First-principles data

polar Pca2₁ HfO2 containing Ba on 3.12% of cation sites together with compensating O-site vacancies on 1.56% of O sites, (111) layer biaxially strained by -2%, one Hf31BaO63 quasirandom cell, no configurational averaging by r2SCAN+rVV10 → crystallographic density 10.631 g/cm^3, effective polar phonon frequency ω_eff 318 cm^-1
wurtzite AlN with Y on 8.33% of the cation sites, with the dopants confined to every second basal plane, stress-free, Al44Y4N48 cell, uniform polarization reversal through the layered hexagonal structure by DFT-LDA (remark: not checked against measurements) → energy barrier for polarization reversal 210.7 meV per formula unit, relative energy of the reversed state (initial state = 0, dopants not redistributed) 0.0 meV per formula unit